formula & symmetry & case & theory & result & observed \\
\hline
Sc$_3$YZn$_4$ & P4/mmm, tetragonal & - & MS-B86bl & density of states within about 0.2 eV of the Fermi level 0.875 states/eV per atom & - \\
PSeZr & Immm, orthorhombic & - & optPBE-vdW & density of states within about 0.2 eV of the Fermi level 0.184 states/eV per atom & - \\
Mg$_3$SSe$_2$ & P3m1, trigonal & - & LDA & volume 24.2 Å³ per atom & - \\
CsInTe2 & C2 & - & PBEsol & density 4.231 g/cm³; mean distance to the nearest neighbour 3.051 Å; lattice constant b 8.081 Å; lattice constant c 7.220 Å; β of the conventional cell 100.2 °; mean distance from the In site to its 4 nearest neighbours 2.804 Å & - \\
Al$_5$AsN$_4$ & I-4m2, tetragonal & - & LDA & density of states within about 0.2 eV of the Fermi level 0.127 states/eV per atom & - \\
rock-salt MgO & - & +1.6% uniaxial strain along [110] & G0W0+BSE & refractive index at 589 nm with excitons 1.776 & unstrained MgO (Fm-3m): refractive index = 1.74 (mean index) \\
As$_2$AuCs$_4$Cu & C2/m, monoclinic & -0.75% uniaxial strain along [100] & PBEsol & energy relative to the unstrained cell 0.113 meV/atom; uniaxial stress, positive in tension -0.140 GPa & - \\
HfN$_2$O$_4$Y$_2$Zr & C2, monoclinic & on the lattice of La2HfZrN2O4 & HSE06 & calculated smallest direct gap 3.878 eV & - \\
GeO$_4$Ti & Cmmm, orthorhombic & - & r2SCAN & volume 9.9 Å³ per atom & - \\
B$_2$Co$_2$Y & I4/mmm, tetragonal & - & WC & density of states within about 0.2 eV of the Fermi level 0.332 states/eV per atom & - \\
Ni$_4$Pt & I4/m, tetragonal & - & WC & density of states within about 0.2 eV of the Fermi level 1.510 states/eV per atom; spin polarisation near the Fermi level -73.44 %; largest spin moment on one atom 0.678 μB & - \\
Al$_4$GaPSb$_4$ & R3m, rhombohedral & - & PBEsol & volume 27.2 Å³ per atom & - \\